Simulation summary

Q: What does HISS give for the (001) surface of V2TiO5 in Cmcm (9.7 Å film) (remark: doubtful: this k-mesh is coarse for a metal)?
A: The ionisation energy is 5.7 eV.

Task: estimate the DFT-r2SCAN result for Ca2MgCu2 in P-3m1.
Answer: electronic DOS in a window of about ±0.4 eV centered on the Fermi energy 0.630 states/eV per atom

Q: What does MACE-MPA-0 (machine-learned potential) give for Tl3GaS4 in I422?
A: The formation energy is -0.1 eV atom⁻¹.

Q: What does MACE-MPA-0 (machine-learned potential) give for a neutral Sb-site vacancy (next to 2 Fe and 8 Zr) in Zr10FeSb5 in C2 (32-atom cell, from the pure elements)?
A: The formation enthalpy is 3.4 eV.

Task: estimate the DFT-PBEsol result for the (1 0 0) surface plane of Zr3W3N4 in C2 (15.7 Å film).
Answer: specific surface energy 2.2 J m-2

Task: estimate the HISS result for Al2AsSb in Pmc21.
Answer: calculated electronic band gap 1.8 eV

Task: estimate the r2SCAN-L result for Hg3Mg2S4Se in Imm2.
Answer: electronic DOS in a window of about ±0.4 eV centered on the Fermi energy 0.244 states/eV per atom

Task: estimate the r2SCAN+D3(BJ) result for a neutral H vacancy in VTe2H in R3m (28-atom cell, from the pure elements).
Answer: formation enthalpy -0.1 eV